DFT results

## InGaSb2Se2 (Pm)
DFT (LDA) results
remark: doubtful: it includes the strain energy of another functional's geometry
enthalpy of mixing ΔH_mix from the Pm end members InSbSe and GaSbSe: 8.581 meV per atom